Simulation summary

Formula & Case & Theory & Remark & pre-reaction adsorption energy, negative for a bound state [eV] & Energy of reaction, separated reactants to product [eV] \\
\hline
Si(100)-(2×1), with one H on each dimer atom & etch step (*O)2(*SiH)SiH + HCl(g) → (*O)2SiHCl + *SiH2 (HCl breaking the Si-Si dimer bond; O inserted in two of its back bonds), 1.18 nm² cell & rev-vdW-DF2//r2SCAN+rVV10 & not checked against measurements & -0.12 & -1.43 \\
α-cristobalite SiO₂(101) with 4.9 ≡Si-OH per nm² (one OH per surface Si bearing it) & etch step (*CH2)2(*O)SiF + HF(g) → (*CH2)(*O)SiF2 + *CH3 (HF breaking the Si-C back bond; CH2 in place of two of the site's O neighbours), 1.63 nm^2 surface supercell & ωB97M-V//r2SCAN+rVV10 & not checked against measurements & -0.62 & -0.97 \\